Computed values

[rev-vdW-DF2] CH2 adsorbed on Rh(111) precovered with 3.0 CH2CHCH2 per nm², 1.01 nm² cell (remark: this method missed its lab check on clean surfaces): formation energy (against CH4(g) and H2(g)) = 0.80 eV, change in adsorption energy from the clean surface (positive if weaker) = 0.14 eV
[rev-vdW-DF2] Cl on an outer S site in free-standing monolayer TiS3 (remark: a carrier spreads over the cell; a lower bound, as the guest's own compounds aren't counted; not checked against measurements): formation energy when neutral (Ti-rich, with Cl from Cl2 gas) = -1.38 eV, formation energy when neutral (S-rich, with Cl from Cl2 gas) = 0.00 eV
[r²SCAN with HSE06 band edges] ceria (CeO2) (#225), erbium at the cerium position (ErCe) (remark: a further charge may be stable; this method missed its lab check): highest stable charge = 2 e, lowest stable charge = -1 e
[r²SCAN+rVV10] isolated Co adatom on Ag(111) under 3% biaxial tensile strain (remark: this method missed its lab check on metal adatoms): adsorption energy from the free atom (negative if bound) = -2.627 eV
[HSE06 on r²SCAN geometries] SiC (#216), interstitial Li at the full screw dislocation core, Burgers vector 1/2⟨110⟩, line along ⟨110⟩, core structure: glide set, reconstructed with a double period, one defect per 12.3 Å of line (remark: the same calculation in r2SCAN missed its lab check in Si): binding energy to the dislocation (positive if they attract, Fermi level 0.49 eV above the valence band) = 0.71 eV, binding energy to the dislocation (positive if they attract, Fermi level 2.23 eV above the valence band) = 1.30 eV
[ωB97M-V/C-PCM//B3LYP-D4] the aqueous cleavage of the Si-O bond of Si(OH)3-OH by water (helped by H2PO4⁻), 3 further explicit waters, etchant at 1 mol/L, associative path (remark: this method missed its lab check): Gibbs energy of the reactant complex relative to the separated reactants (25 °C) = -5.9 kJ/mol, Gibbs energy of the first intermediate relative to the separated reactants (adduct, 25 °C) = 48.4 kJ/mol, Gibbs energy of the second transition state relative to the separated reactants (H transfer, 25 °C) = 53.4 kJ/mol, Gibbs energy of the second intermediate relative to the separated reactants (adduct, 25 °C) = 45.5 kJ/mol, Gibbs energy of the third transition state relative to the separated reactants (Si-O breaks, 25 °C) = 53.7 kJ/mol, Gibbs energy of the product complex relative to the separated reactants (25 °C) = 5.9 kJ/mol
[r²SCAN+rVV10] bare Ru(0001), band of the Ru-C stretch of C bonded to Ni, O and Ru (mixed with the motion of the slab's own bonds; skeletal bend at Ni bonded to three C and three Ru; 2 modes per cell) at the reacting site after the step Ni(CO)4 → Ni(CO)3* + CO*, 1.0 nm² cell (remark: not checked against measurements; the product may have lower forms): infrared intensity (per cell, field normal to the surface) = 1.2 km/mol
[transition-state theory on ωB97M-V//PBE0-D3(BJ) with Lindemann falloff] gas-phase reaction CH3CH2N(CH3)CH3 → HN(CH3)2 + C2H4 (remark: this method missed its lab check on main-group rates): log10 of the rate constant in s⁻¹ (300 °C, in 100 Pa of N2) = -11.5
[r²SCAN] nickel silicide NiSi2 (#225), migration of the sodium interstitial: Bader charge of Na (in the lowest state) = 0.74 e, magnetic moment of Na (in the lowest state) = 0 μB, relaxation volume (in the lowest state) = 17.3 Å³, shortest Na-Si distance (in the lowest state) = 2.48 Å, shortest Na-Ni distance (in the lowest state) = 2.72 Å
[G0W0@ωB97X-D3(BJ)//ωB97X-D3(BJ)] gaseous SiMe2Br2, name: dibromodimethylsilane (remark: not checked against measurements): binding energy of occupied level 10 (counted from the highest, with levels of like energy grouped) = 22.9 eV, binding energy of occupied level 11 (counted from the highest, with levels of like energy grouped) = 23.2 eV, binding energy of occupied level 12 (counted from the highest, with levels of like energy grouped) = 23.8 eV, binding energy of occupied level 13 (counted from the highest, with levels of like energy grouped) = 24.5 eV
[binary-encounter-Bethe (BEB) theory on G0W0 levels//ωB97X-D3(BJ)] gaseous Sc(OH)(OEt)2, name: diethoxo(hydroxo)scandium (remark: not checked against measurements): peak total electron-impact ionization cross section = 21.7 Å², electron energy at the peak of the ionization cross section = 80 eV
[r²SCAN+rVV10 on r²SCAN geometries] interstitial Co in amorphous La2O3, +1 charge state, Fermi level at the middle of the gap, averaged over supercells using the most stable site in each (remark: not checked against measurements; a learned potential made the glass; the glass settled further in some cells): solution energy (against bulk Co) = 0.12 eV, solution energy (against a free Co atom) = -4.77 eV
[transition-state theory on ωB97M-V//r²SCAN+rVV10] clean monoclinic ZrO2(-111) surface, ligand transfer O* + COF2 → O-COF* + F*, which hands F to a top Zr atom (originally bonded to 6 O), surface unit cell of 1.33 nm² (remark: not checked against measurements; a higher saddle may lie on the way; a lower path may exist; the ligand ends on another atom; the saddle covers only a later part of the step): log10 of the rate constant of crossing the barrier in s⁻¹ (from the adsorbed state, 150 °C) = 10.2, log10 of the rate constant of crossing the barrier in s⁻¹ (from the adsorbed state, 250 °C) = 10.5, log10 of the rate constant of crossing the barrier in s⁻¹ (from the adsorbed state, 350 °C) = 10.8
[r²SCAN+rVV10] hydroxylated α-Al2O3(0001), with 15.3 bridging OH per nm², band of the bend of CH bonded to two C and Ru (the 4th highest in wavenumber of 5 such; 2 modes per cell) at the reacting site after the step O-H* + RuCp2 → O-Ru(C5H5)* + CpH, 1.4 nm² cell (remark: the product may have lower forms): share of the named motion in the band = 78 %
[r²SCAN ΔSCF on r²SCAN+rVV10 geometries] bare Cu2O(111), Cl atom (in Cl3Si; bonded to Si, and to Cu of the surface) of reacted SiCl4 (split into Cl3Si (on Cu and O) and Cl (on Cu)), coverage 0.81 per nm² (remark: its lab check passed, but had no case like this; another termination may be more stable; the surface is metastable, as it has a lower form; includes a rearrangement of the slab; other products may be lower; less sure, as electrons probably drifted into a level that the hole pulls down): core-level Cl 2p3/2 binding energy (from the vacuum level of the adsorbate-free surface, calibrated to one measured line) = 205.88 eV
[HSE] interstitially incorporated O close to where an amorphous Al2O3 film meets bixbyite-phase In2O3(001), interface 1, depth 5.0 Å into a-Al2O3, CN(Al) = 2 and CN(O) = 1 for charge 0, CN(Al) = 3 for charge -2 (remark: one site in one model; its depth differs with its charge; this method missed its lab check; includes rebonding): mass-weighted displacement ΔQ between the charge states (0/-2) = 22.7 amu^½ Å
[HSE] interstitial C near the interface of amorphous Al2O3 on amorphous InGa3Zn2O8, 0.8 Å into the amorphous InGa3Zn2O8 from interface 2, bonded to 1 Ga + 2 O at charge +2, bonded to 1 Ga + 1 In + 1 O at charge 0 (remark: one site in one model; one charge is only metastable; includes a wider rearrangement of the stack; this method missed its lab check): transition level above valence band of amorphous InGa3Zn2O8 (+2/+1) = 4.11 eV, transition level below conduction band of amorphous InGa3Zn2O8 (+2/+1) = -1.25 eV, transition level above valence band of amorphous Al2O3 (+2/+1) = 3.73 eV, transition level below conduction band of amorphous Al2O3 (+2/+1) = 1.71 eV
[RPBE//rev-vdW-DF2] C2H6* → 2 CH3* on W(110) (remark: not checked against measurements): reaction energy (each species adsorbed separately) = -0.48 eV
[LAK on r²SCAN geometries] amorphous In-Zn mixed oxide with a molar In-to-Zn ratio of 1:2, In atom (bonded to 4 O; to 5 O without the defect; 1.81 Å from the defect) at an O vacancy (charge 0; the missing O was bonded to 2 In and 1 Zn; nearest metals Zn at 1.6 Å, In at 1.7 Å, In at 1.8 Å, In at 3.3 Å and Zn at 3.6 Å) (remark: such values missed their lab check, which had only other elements; a learned potential made the glass): quadrupole coupling C_Q of ¹¹⁵In = -105 MHz
[HSE06 ΔSCF on r²SCAN+rVV10 geometries] InGaZnO4 (amorphous, 6.9 surface OH per nm²), C atom (in C12H33N4Zr; bonded to 3 H and N; one of 4 alike) of reacted Zr(NEtMe)4 (turned into C12H33N4Zr (with H from the slab, on Ga and O)), adsorbate coverage of 0.43 per nm² (remark: not checked against measurements; one small patch, and a learned potential made the glass; the surface is metastable, as it has a lower form; other products may be lower): core-level C 1s binding-energy shift (relative to C bonded to 3 H and N in gaseous Zr(NEtMe)4, a mean over 4 such atoms) = -0.84 eV
[BEEF-vdW on rescaled rev-vdW-DF2 geometries] one Pd atom replacing one Si atom 1.9 Å under the Si-terminated (10-12) face of NbSi2 (remark: the same calculation in rev-vdW-DF2 missed its lab check on pure metals): substitution energy (Pd taken from solid Pd, Si returned to solid Si) = 1.28 eV, segregation energy (from the like site 4.1 Å deep, negative if this site is favored) = -0.26 eV
[rev-vdW-DF2] α-cristobalite SiO2(101) with 4.9 single silanols per nm², band of the antisymmetric Si-C stretch of CH3 bonded to Si (mixed with the rock of CH3 bonded to Si; skeletal bend at Si bonded to two C and two O; one mode per cell) at the reacting site after the step O-H* + SiMe3(OEt) → O-SiMe2(OEt)* + CH4, 1.6 nm² cell (remark: the product may have lower forms): mean length of the stretching bonds = 1.857 Å
[r²SCAN] diamond-cubic Ge (Fd-3m), Sr on Ge's site, charge -2, Sr relaxed off the site, like an interstitial beside a vacancy (remark: rough, as an atom is too loosely held to be harmonic): stretching force constant between Sr and Ge (the 3 nearest Ge among the neighbors of Sr and of its starting site) = 4.5 eV/Å², stretching force constant between Sr and Ge (the 4th nearest Ge among the neighbors of Sr and of its starting site) = 4.1 eV/Å²
[r²SCAN+rVV10] Si(110) with a monolayer of H (one on each outermost Si atom), etch step H2O2(g) → H2O (near the surface, with no covalent bond to it) + O (on the site's own Si and its neighbour Si), with the surface's Si-Si parted (the first reaction of H2O2 near the Si-Si back bond of (*Si)(*SiH)SiF2; once the site has reacted with 1 HF), 1.25 nm² supercell: O-O distance at the transition state (a bond that the reaction breaks) = 1.64 Å, lower bound on the transition state's imaginary frequency = 303 cm-1